OH-covered a-SiO<sub>2</sub> with 4.1 OH nm⁻², reaction O-H* + O-GeF3* → (O)2GeF2* + HF (later ligand exchange; following O-H* + GeF4 → O-GeF3* + HF; the grafted Ge is bonded to one O and one OH of the surface), A = 1.45 nm² per surface cell / transition-state theory on RPBE//r²SCAN+rVV10 (remark: r2SCAN+rVV10 missed its lab check on barriers; one patch of a glass that a learned potential made) / lg(k/s⁻¹) at 100 °C: 0.9 / lg(k/s⁻¹) at 200 °C: 3.3 / lg(k/s⁻¹) at 300 °C: 4.9 / lg(k/s⁻¹) at 400 °C: 6.0
a-Si<sub>3</sub>N<sub>4</sub> surface at coverages of 4.3 nm⁻² for NH<sub>2</sub> and 4.3 nm⁻² for NH, etch step (*N)2(*NH)SiF + HF(g) + HF(g) → (*N)2SiF2 + *NH2 + HF(g) (HF breaking the Si-N back bond (to *NH), with a second HF as the proton's relay), 1.16 nm² slab cell, reaction at the Si with starting bonds of 1.61 Å to F and 1.70, 1.78 and 1.82 Å to N, of which the 1.70 Å one is cleaved / transition-state theory on RPBE//r²SCAN+rVV10 (remark: r2SCAN+rVV10 missed its lab check on barriers; a higher saddle may lie on the way; a proton is already shared or passed in the adsorbed state; its edge-sharing tetrahedra may be unusually reactive; one patch of a glass that a learned potential made; one site of one small amorphous model; the path runs on past a lower adduct; the products lie above the transition state; the saddle covers only a later part of the step; the surface is metastable, as it has a lower form) / log10(k/s⁻¹) for barrier crossing from the adsorbed state at 25 °C: -30.3 / log10(k/s⁻¹) for barrier crossing from the adsorbed state at 250 °C: -11.6 / log10(k/s⁻¹) for barrier crossing from the adsorbed state at 600 °C: -1.6